* non-polar orthorhombic (Pbcn) HfO2, clamped to the polar phase's (001) plane at 0% biaxial strain, in its own lowest orientation: r2SCAN meta-GGA (remark: not checked against measurements) energy above the polar Pca2_1 film 39.4 meV per formula unit